DFT results

| compound | symmetry | case | theory | remark | result |
|---|---|---|---|---|---|
| AuAl2 | Fm-3m, no. 225 | neutral Al-site vacancy | PBEsol on r2SCAN geometries | not checked against measurements | formation energy referenced to bulk Al 1.92 eV |
| interstitial oxygen in amorphous indium zinc oxide (In:Zn = 2:1) | - | EF = E_CBM, μ = ½E(O2) | HSE06 (relaxed in HSE06) | a learned potential made the glass; not checked against measurements, and a related check on crystals missed | standard deviation of the formation energy over sites, charge state -2 0.29 eV |
| Ge-Ge bond scission of the Ge model cluster GeH(OH)2-GeH3 by HF in the presence of H3O⁺ in water | - | 1 M pre-complexed etchant, +3 explicit H2O, associative route | PBE0-D3(BJ)/SMD//B3LYP-D4 | this method missed its lab check; the change with temperature is unreliable; ωB97M-V's barriers for Ge and SiGe are far above those from measured etch rates | log10 k (Eyring, per bond, k in s⁻¹, 80 °C, 1 M preassociated etchant) -12.1 |
| Si(110) with a monolayer of F (one on each outermost Si atom) | - | etch step (*Si)(*SiF)SiF2 + HCl(g) → (*Si)SiClF2 + *SiHF (HCl breaking the Si-Si chain bond; once the site has reacted with 1 F2), simulation box with 1.25 nm² in-plane area | r2SCAN+rVV10 | - | zero-point vibrational energy (ZPVE) correction to the barrier height from the adsorbed state -0.05 eV; zero-point vibrational energy (ZPVE) contribution to the transition state energy relative to isolated reactants -0.01 eV; zero-point energy correction to the adsorption energy prior to reaction 0.04 eV; ΔZPE of reaction, from isolated reactants to product 0.10 eV |
| o-HfO2 | Pca2_1, no. 29 | Y-H pair (Y_Hf–H_i), charge +1, spin 1/2, about C1 symmetry, nucleus: H with 1 O at 0.97 Å, 2 Hf at 2.42 Å and 1 Y at 2.75 Å, part of the defect, 2.98 Å from the atom with the most spin | r2SCAN on HSE06 geometries | the electron may be partly the host's own | A_iso(¹H) -0.12 MHz; ¹H anisotropic hyperfine constant b (A∥ = a + 2b) 2.16 MHz; local spin population from Voronoi analysis -0.001 electrons |
| GaN | - | S-vacancy pair (S_N–V_N), charge 0, Cs symmetry, local vibrational mode: the highest of 3, mainly a stretch of Ga-S, in a phonon gap | r2SCAN | its lab check passed, but had no case like this; the structure may be metastable in r2SCAN | harmonic isotope shift for ³²S → ³⁴S at the S atom of the defect -8.6 cm-1 |
| O-vacancy defect near the interface of an amorphous La2O3 film on amorphous SiO2 | - | 1.2 Å into the amorphous SiO2 from interface 1, total charge 0, reaction: Si-Si + a free H atom → Si• + H-Si, or a bridge of H | r2SCAN | one path at one site in one model; may include a change elsewhere in the stack; the start is hardly a minimum; not checked against measurements | EIS relative to neutral site + free H atom -0.13 eV |
| AlN | - | substitutional Cr impurity at the Al site, charge +2, spin 1/2, about Cs symmetry, nucleus: N with 1 Cr at 1.80 Å and 3 Al at 1.97 to 1.99 Å, 1.8 Å from the atom with the most spin, mean of 2 alike | HSE06 | - | net p-electron spin within the atom's projector augmented-wave sphere -0.025 electrons |
| zircon (ZrSiO4) | - | Al-P pair (Al_Si–P_Si), charge +1, spin 1/2, about Cs symmetry, nucleus: P with 4 O at 1.54 Å, part of the defect, 5.24 Å from the atom with the most spin | HSE06 | the isotropic part lacks core polarization | smallest-magnitude principal value of the ³¹P hyperfine tensor -0.25 MHz; median-magnitude eigenvalue of A(³¹P) -0.28 MHz; largest-magnitude principal value of the ³¹P hyperfine tensor 0.37 MHz |
| TaN | P-62m, no. 189 | I in an interstitial position, most stable site, I takes a site of N and pushes that atom out, I next to 5 Ta and 5 N, host Ta/N displaced off the lattice sites, I taken from HI with release of H2 | r2SCAN | not checked against measurements; the small cell strains the interstitial, raising its energy | heat of solution without zero-point correction 12.91 eV; heat of solution with zero-point correction 12.95 eV |
| antipolar orthorhombic (Pbca) Hf0.5Zr0.5O2 with Se on 6.25% of the anion sites | - | stress-free, one quasi-random Hf16Zr16O60Se4 cell | HSE06 on r2SCAN+rVV10 geometries | not checked against measurements; the antipolar phase is strongly distorted | total energy difference with respect to the polar Pca2_1 polymorph -21.7 meV per formula unit |
| Ru2Al3 | I4/mmm, no. 139 | interstitial P (P_i) diffusion, 2D migration within the (001) plane, highest saddle point, P with 3 Al + 2 Ru neighbours, host Al relaxed off-site | r2SCAN | - | Bader charge on P -0.92 e; V_Bader(P) 14.7 Å3 |
| monoclinic ZrO2 | P2_1/c, no. 14 | La-Si pair (La_Zr–Si_Zr), charge -1, C1 symmetry, local vibrational mode: the 2nd highest of 3, mainly a stretch of O-Si | PBEsol at r2SCAN's lattice | its lab check passed, but had no case like this | ν_harm 858 cm-1 |
| CoSi2 | Fm-3m, no. 225 | P in an interstitial position, most stable site: P substituting for Co with the Co atom pushed out, P with 1 Co and 8 Si neighbours, Co atoms relaxed off their lattice sites, relative to gaseous P2 | r2SCAN+rVV10 on rescaled r2SCAN geometries | not checked against measurements | heat of solution without zero-point correction 0.01 eV; energy of solution corrected for zero-point vibrations using r2SCAN frequencies 0.04 eV |
| clean W(110) | - | band of the bend of CH bonded to two C and three W (mixed with the bend of CH bonded to two C and W; the highest in wavenumber of 3 such; one mode per cell) at the reacting site after the step RuCp2 → Ru(C5H5)* + C5H5*, computational cell 1.1 nm² in area | PBEsol | not checked against measurements; the product may have lower forms | IR band intensity per simulation cell (electric field along the surface normal) 0.0 km/mol |
| the reaction H2O* + Cl* → HCl* + OH* on Mo(321) precovered with 7.2 Cl per nm² | - | 1.11 nm² cell | optB88-vdW//rev-vdW-DF2 | the same calculation in rev-vdW-DF2 missed its lab check on clean surfaces' barriers | activation barrier with respect to the separately adsorbed reactants 0.81 eV; reverse reaction barrier with respect to separately adsorbed products 0.15 eV |
| clean Ag(111) | - | ordered monolayer of the sulfonic acid C6H6O3S (R-SO3H → RSO3* + ½ H2, R = phenyl), 3.97 molecules per square nanometre, with 2 in the computational cell | BEEF-vdW on rev-vdW-DF2 geometries | this kind of calculation missed its lab check; such changes were mostly too negative | coating-induced work function change -0.90 eV |
| β-Si3N4(0001) with respective NH2 and NH surface densities of 6.0 and 6.0 nm⁻² | - | reaction Ga-N-H* + TaCl5 → Ga-N-TaCl4* + HCl (next cycle's ligand exchange; following N-H* + GaMe3 → N-GaMe2* + CH4 and then N-GaMe2* + NH3 → N-GaMe(NH2)* + CH4 and then N-GaMe(NH2)* + NH3 → N-Ga(NH2)2* + CH4; the grafted Ga is bonded to one N and one NH2 of the surface), simulation box cross-sectional area: 1.50 nm2 | HSE06-D3(BJ)//r2SCAN+rVV10 | r2SCAN+rVV10 missed its lab check on barriers | activation energy barrier relative to an intermediate state 0.73 eV; relative energy of the TS (separated reactants = 0) -1.75 eV; reverse activation barrier from an intermediate 0.52 eV; maximum rise in energy from any state to a later one on the full reaction and desorption profile 1.10 eV |
| C-doped GaAlAs2 (P-4m2, 1.4×10²¹ cm⁻³, 12.5% of Al sites substituted) | - | chemically ordered alloy, periodic neutral impurities, r2SCAN lattice of the undoped host, spin-orbit coupling neglected | TASK on r2SCAN geometries | not checked against measurements | dopant-induced energy shift of the lowest level arising from conduction-band-edge splitting in the majority-spin channel -0.138 eV; percentage spectral weight in the lowest-lying majority-spin level of the split conduction band bottom 88 %; dopant-induced energy shift of the second-lowest level arising from conduction-band-edge splitting in the majority-spin channel 1.031 eV; majority-spin spectral weight of the second-lowest split conduction-band-edge level 9 % |
| a single Fe adatom at a close-packed step of Nb(110) | - | - | PBEsol | the adatom is metastable, as it's lower once it enters or rearranges the surface | relative energy of the lower-edge step site (terrace = 0) -0.797 eV |
| TiN(111), with a full layer of NH in the places of the next N | - | surface Ti atom (bonded to 3 N, and to F of the adsorbate; 0.7 Å above the adsorbate-free surface's top heavy atom) beside reacted NF3 (split into F2HN (with H from the slab, with no bond to the surface) and F (on Ti)), coverage 1.08 per nm² | r2SCAN+rVV10 | an idealized termination; other products may be lower | d_min(Ti–N) 1.85 Å; d_max(Ti–N) 1.93 Å; bond length between surface Ti and adsorbate F 1.79 Å |
| 3C-SiC | F-43m | Be on Si's site, 3C polytype, charge -1, spin 1/2, about C3v symmetry, nucleus: C with 1 Be at 1.82 Å and 3 Si at 1.85 to 1.86 Å, 3.22 Å from the atom with the most spin, mean of 3 alike | DD-PBE0 on HSE06 geometries | - | ¹³C isotropic hyperfine parameter a_iso 8.54 MHz; b(¹³C) (where A∥ = a + 2b) 4.24 MHz; local spin population from Voronoi analysis 0.038 electrons |
| Hf/N-terminated HfN(100) with adsorbed CH2C(CH)CH2 | - | - | RPBE//rev-vdW-DF2 | the same calculation in rev-vdW-DF2 missed its lab check | E_f (vs. CH4(g), H2(g)) 4.81 eV |
| gallium zinc oxide (amorphous, 2 Ga per 1 Zn) | - | O atom (of a hydroxyl; neighbours Ga at 1.85 Å (which has 4 O), Ga at 1.87 Å (4 O); H at 1.053 Å; 1.05 Å from the defect) at interstitial H (charge +1; as a hydroxyl; nearest metals Ga at 2.2 Å, Ga at 2.4 Å, Ga at 2.6 Å, Ga at 3.1 Å and Zn at 3.3 Å) | LAK with a full core hole on r2SCAN geometries | such values missed their lab check; a learned potential made the glass | O K-edge XAS onset shift vs. the same atom in the defect-free structure 2.28 eV; E_centroid(with defect) − E_centroid(without defect) for the same atom's O K-edge absorption 1.37 eV |
| interstitial H in amorphous In-Ge oxide (In:Ge = 5:1) | - | 155-atom sample no. 3 | HSE06 (relaxed in HSE06) + transition-state theory with r2SCAN prefactors | a learned potential made the glass; the activation energy is too high, to judge by measurements on In-Ga-Zn oxides | activation energy for defect diffusion (charge +1, 100–400 °C) 1.24 eV; log10 of the diffusion pre-exponential factor D0 in cm²/s, charge state +1, 100 to 400 °C -0.8 |
| hydroxylated wurtzite ZnO(0001) (5.6 bridging OH/nm²) | - | C atom (in CH4GaO; bonded to 3 H and Ga) of the adsorbed product of the step O-GaMe2* + H2O → O-GaMe(OH)* + CH4 (earlier: GaMe3 binds at O-H and loses Me as CH4), surface concentration Γ = 0.92 nm⁻² | r2SCAN ΔSCF on r2SCAN+rVV10 geometries | its lab check passed, but had no case like this; the slab has an unscreened polarization field; the slab's own field lowers the top's lines by roughly 0.2 eV against the substrate's; the product may have lower forms | BE(C 1s) relative to E_vac of the surface prior to adsorption (single-line experimental calibration) 287.53 eV |
| HfSi | Pnma, no. 62 | O-vacancy pair (O_i–V_Hf) | LAK + defect scattering theory | not checked against measurements; only the initial slope, as a whole at.% may add far less; spin-orbit coupling would change it | average residual resistivity per at.% over crystal directions, dilute limit 120 μΩ cm per at.% |
| substitutional Ru on the Ni site of the Σ9(221)[1-10] symmetric tilt grain boundary in CsCl-type NiAl | - | segregant areal density 1.35 nm^-2 | r2SCAN | not checked against measurements; a lower structure may exist; the solute's site lies off the boundary plane | E_seg at the most stable site vs. the same site type in bulk NiAl (negative if bound) 0.07 eV |
| solid Cu3(C9H24N3Si2)2(hmds) (C9H24N3Si2 has SMILES CN(C)C(=N[Si](C)(C)C)[N-][Si](C)(C)C) | - | molecular solid, space group: C2/c, formula units per primitive cell: 2 | PBE0-D4//rev-vdW-DF2 | the same calculation in rev-vdW-DF2 missed its lab check on differences between like compounds; melting and decomposition are ignored; this method overstates metal-organics' vapor pressures, on average over tenfold | common logarithm of the equilibrium vapor pressure in Pa at 25 °C -6.5; common logarithm of the equilibrium vapor pressure in Pa at 200 °C 2.9; common logarithm of the equilibrium vapor pressure in Pa at 250 °C 4.4; common logarithm of the equilibrium vapor pressure in Pa at 300 °C 5.7; solid–vapour equilibrium temperature at 1 Torr 450 K |
| quartz (SiO2) | P3_221, no. 154 | Ge-vacancy pair (Ge_Si–V_Si), ground-state configuration in each charge state | DD-r2SCAN | depends on the cell's size; the supercell may bias an open shell's anisotropy; not checked against measurements | lowest of the three principal elastic dipole components, charge -1, Fermi level pinned to the VBM (positive = lattice dilation) -28.7 eV; middle of the three eigenvalues of the elastic dipole P, charge state q = -1, Fermi level pinned at the VBM, P > 0 for expansion -10.2 eV; largest elastic dipole eigenvalue at charge -1, Fermi energy at the valence-band maximum (positive if the lattice expands) 8.8 eV |
| amorphous In-Ga-Zn-O (In:Ga:Zn = 5:1:3) | - | In atom (bonded to 5 O; 3.76 Å from the defect) at an O vacancy holding two H (charge 0; as two H on metals; the missing O was bonded to 2 In and 2 Zn; nearest metals In at 2.1 Å, Zn at 2.3 Å, In at 2.4 Å, Zn at 2.6 Å and Zn at 3.7 Å) | HSE06 on r2SCAN geometries | such values missed their lab check, which had only other elements; a learned potential made the glass | ¹¹⁵In quadrupolar coupling constant C_Q 177 MHz |
| F transfer to the surface (TaF5* → TaF4* + F*) on the Si-terminated TaSi2(10-12) slab with a preadsorbed I layer of 6.5 atoms nm⁻² | - | slab area 1.53 × 10⁻¹⁴ cm² per cell | harmonic transition-state theory on r2SCAN+rVV10//rev-vdW-DF2 | the same calculation in rev-vdW-DF2 missed its lab check on clean surfaces' barriers; the surface itself rearranges; an adsorbed state may be short-lived; the search may have missed a lower arrangement of the layer; may be too fast, as any rise to the separated fragments isn't counted | log10 of the forward rate constant in s⁻¹ at 200 °C -5.4; log10 of the forward rate constant in s⁻¹ at 300 °C -2.4; log10 of the forward rate constant in s⁻¹ at 400 °C -0.3 |